Computed values

V$_{2}$WSi$_{2}$ (P4/mbm, tetragonal) by DFT-PBEsol -> bulk modulus B 224 GPa
ZrNbRuC (P$\bar{6}$m2, hexagonal), (11$\bar{2}$0) facet, 4.7 Å film by DFT-PBEsol -> density of states within about 0.2 eV of the Fermi energy 0.805 states/eV per atom
Sc$_{2}$InS (R$\bar{3}$m, rhombohedral), (11$\bar{2}$0) facet, 3.5 Å film by DFT (LDA) -> density of states within about 0.2 eV of the Fermi energy 1.197 states/eV per atom
PtCaH₄(1 0 0) surface (Immm), 7.7 Å thick film by DFT-HSE06 -> surface energy γ 0.49 J m⁻²
MnCu$_{14}$Zn (Amm2, orthorhombic), neutral Cu-site vacancy (VCu) (site 6 of 7), 48-atom cell, from the pure elements by MACE-MPA-0 (machine-learned potential) -> energy of formation 1.11 eV
HfZr$_{2}$NbN$_{4}$ (R$\bar{3}$m, rhombohedral) by r²SCAN-L -> density of states within about 0.2 eV of the Fermi energy 0.363 states/eV per atom
Ir$_{2}$Ni$_{4}$GaSi (P$\bar{4}$m2, tetragonal), As replacing Si (AsSi), 1 in 4 by PBEsol+DMFT -> largest long-lived d-shell local moment in the paramagnetic state 0.270 μB, largest equal-time local magnetic moment of any d shell 1.038 μB
Y4S3O4 (Amm2), As substituting for O (site 2 of 3), 1 in 12 by DFT-PBEsol (remark: doubtful) -> energy of substitution 8.31 eV
ScZr$_{2}$Rh$_{4}$Zn (R$\bar{3}$m, rhombohedral), (11$\bar{2}$0) facet, 4.5 Å film by DFT-r2SCAN -> WF 4.00 eV
Ti$_{3}$W$_{4}$ (R$\bar{3}$m, rhombohedral), (0001) facet, 12.7 Å film by DFT (LDA) (remark: doubtful: it includes the strain energy of another functional's geometry) -> surface energy γ 3.40 J m⁻²
PbAl$_{2}$ZrO$_{6}$ (R3, rhombohedral), neutral Zr-on-Pb antisite defect (ZrPb), 70-atom cell by DFT-r2SCAN -> average outward relaxation of the first-neighbor shell around the defect -0.086 angstrom, maximum host-atom displacement 0.235 angstrom
InGaAl₄Se₆ (No. 8) by r²SCAN+D3(BJ) -> ΔE$_{f}$ -0.75 eV atom⁻¹